Q: What does r2SCAN give for the complex formed by Ga-site Ti and O-site C (TiGa–CO) in beta-gallium oxide (charge -1, at a 4-fold site of O and a 6-fold site of Ga, C1 symmetry, local vibrational mode: the only one) (remark: its lab check passed, but had no case like this)?
A: The harmonic wavenumber is 930 cm⁻¹ and the harmonic frequency with ¹³C substituted for ¹²C at the defect C atom is 899 cm⁻¹.

Task: estimate the HSE06 at r²SCAN's lattice result for interstitial Si in zinc-blende SiGe (F-43m) (an ordered alloy, charge 0, C1 symmetry, local vibrational mode: the 2nd highest of 4).
Answer: ω_harm (64-site cell, 1 k-point) 454 cm⁻¹

Q: What does r²SCAN+rVV10 give for the band of the Si-O stretch of OH bonded to Si (mixed with the bend of OH bonded to Si; motion of the slab's own bonds; the lower in wavenumber of 2 such; one mode per cell) at the reacting site after the step O-H* + MoOCl4 → O-MoOCl3* + HCl on α-cristobalite SiO₂(101) slab bearing 4.9 single silanols (≡Si-OH) per square nanometer of surface (lateral cell size 1.6 nm²) (remark: such values missed their lab check in r2SCAN+rVV10; the product may have lower forms; less sure, as it couples to atoms that were held)?
A: The harmonic wavenumber is 880 cm⁻¹.

Q: What does rev-vdW-DF2 give for the band of the symmetric B-H stretch of BH2 bonded to Si (one mode per cell) at the reacting site after the step BH3(g) → BH2* + H* (at the two atoms of one dimer (bare Si and bare Si)) on pristine Si(001)(2×1) (lateral cell size 2.4 nm²) (remark: the product may have lower forms)?
A: The harmonic wavenumber is 2501 cm⁻¹.

Task: estimate the PBEsol at r²SCAN's lattice result for the complex formed by the H interstitial and the O vacancy (Hᵢ–V_O) in bixbyite indium oxide (charge +1, C1 symmetry, local vibrational mode: the 2nd highest of 3) (remark: the H fills the vacancy).
Answer: harmonic wavenumber 737 cm⁻¹

Q: What does PBEsol give for the band of the C-C stretch of CH bonded to two C (the higher in wavenumber of 2 such; one mode per cell) at the reacting site after the step O-H* + Hf(MeCp)2Me(OMe) → O-Hf(MeCp)2(OMe)* + CH4 on hydroxylated α-Al2O3(0001), with 15.3 bridging OH per nm² (1.4 nm² cell) (remark: such values missed their lab check in r2SCAN+rVV10; the product may have lower forms)?
A: The harmonic wavenumber is 1514 cm⁻¹.

Task: estimate the HSE06 at r²SCAN's lattice result for the complex formed by Si-site P and O-site N (PSi–NO) in zircon-type hafnium silicate (charge -2, Cs symmetry, local vibrational mode: the highest of 3, mainly a stretch of P-N) (remark: its lab check passed, but had no case like this; may lie within the host's longitudinal optical band).
Answer: harmonic wavenumber 1178 cm⁻¹

Task: estimate the PBEsol result for the band of the symmetric Ti-O stretch of O bonded to three Ti (mixed with the motion of the slab's own bonds; the 2nd highest in wavenumber of 3 such; 11 modes per cell) on TiN(111), with a full layer of O in the places of the next N (0.9 nm² cell) (remark: such values missed their lab check in r2SCAN+rVV10; an idealized termination).
Answer: ω_harm (intensity-weighted mean) 535 cm⁻¹

Q: What does ωB97X-D3(BJ) give for gaseous PH2F (name: fluorophosphine)?
A: The harmonic vibrational wavenumber (mode 1 of 6, in increasing order) is 828 cm⁻¹, the harmonic vibrational wavenumber (mode 2 of 6, in increasing order) is 935 cm⁻¹, the harmonic vibrational wavenumber (mode 3 of 6, in increasing order) is 988 cm⁻¹, the harmonic vibrational wavenumber (mode 4 of 6, in increasing order) is 1144 cm⁻¹, the harmonic vibrational wavenumber (mode 5 of 6, in increasing order) is 2410 cm⁻¹ and the harmonic vibrational wavenumber (mode 6 of 6, in increasing order) is 2416 cm⁻¹.

Q: What does PBEsol at r²SCAN's lattice give for P on Si's site next to P on Si's site in beta-Si3N4 (P63/m) (charge 0, Cs symmetry, local vibrational mode: the highest of 4, mainly a stretch of N-P)?
A: The harmonic wavenumber is 1235 cm⁻¹.

Task: estimate the ωB97X-D3(BJ) result for gaseous HCOCl (name: formyl chloride).
Answer: harmonic vibrational wavenumber (mode 1 of 6, in increasing order) 474 cm⁻¹, harmonic vibrational wavenumber (mode 2 of 6, in increasing order) 768 cm⁻¹, harmonic vibrational wavenumber (mode 3 of 6, in increasing order) 972 cm⁻¹, harmonic vibrational wavenumber (mode 4 of 6, in increasing order) 1348 cm⁻¹, harmonic vibrational wavenumber (mode 5 of 6, in increasing order) 1873 cm⁻¹ and harmonic vibrational wavenumber (mode 6 of 6, in increasing order) 3086 cm⁻¹

Q: What does PBEsol at r²SCAN's lattice give for the C interstitial (Cᵢ) in m-hafnium oxide (charge +1, C1 symmetry, local vibrational mode: the 2nd highest of 2, an asymmetric O-C-O stretch) (remark: its lab check passed, but had no case like this)?
A: The harmonic wavenumber is 898 cm⁻¹.

Q: What does PBEsol at r²SCAN's lattice give for the complex formed by the F interstitial and Ga-site Al (Fᵢ–Al_Ga) in GaN (gallium nitride) (charge +1, Cs symmetry, local vibrational mode: the 2nd highest of 7) (remark: may lie within the host's longitudinal optical band)?
A: The harmonic wavenumber is 751 cm⁻¹.

Task: estimate the rev-vdW-DF2 result for the band of the O-H stretch of OH bonded to three Zn (6 modes per cell) on hydroxylated wurtzite ZnO(0001) (5.6 bridging OH/nm²) (lateral cell size 1.1 nm²) (remark: such values missed their lab check in r2SCAN+rVV10; the slab has an unscreened polarization field).
Answer: ω_harm (intensity-weighted mean) 3668 cm⁻¹

Task: estimate the PBEsol at r²SCAN's lattice result for the complex formed by the H interstitial and Zr-site Sr (Hᵢ–Sr_Zr) in monoclinic zirconia (charge -1, C1 symmetry, local vibrational mode: the 2nd highest of 2, a bend or wag of H across its bond to O) (remark: the structure may be metastable in r2SCAN).
Answer: harmonic wavenumber 1070 cm⁻¹

Q: What does rev-vdW-DF2 give for the band of the S-H stretch of SH bonded to Ge (one mode per cell) at the reacting site after the step H2S(g) → SH* + H* (at two bonded surface atoms (bare Ge and bare Ge)) on otherwise H-covered Ge(110) (1.4 nm² cell) (remark: the product may have lower forms)?
A: The harmonic wavenumber is 2541 cm⁻¹.